First-principles data

Calculations on a Mg_Ga-Be_Ga pair in monoclinic Ga₂O₃ (charge -1, spin 1/2, on the Ga site with 4 O at a mean 1.84 Å and the Ga site with 6 O at a mean 2.00 Å, about C1 symmetry, nucleus: Ga with 4 O at 1.83 to 1.86 Å, 3.53 Å from the atom with the most spin) with r2SCAN on HSE06 geometries yield an e²qQ/h for ⁶⁹Ga of -18.0 MHz and an integrated spin magnetization in the atom's Voronoi volume of -0.001 electrons. With r2SCAN on HSE06 geometries, we obtain for a Zn_Ga-Zn_Ga pair in GaN (charge -1, spin 1/2, about Cs symmetry, nucleus: Ga with 4 N at 1.93 to 1.95 Å, 1.93 Å from the atom with the most spin) an e²qQ/h for ⁶⁹Ga of -4.67 MHz and an integrated spin magnetization in the atom's Voronoi volume of -0.004 electrons.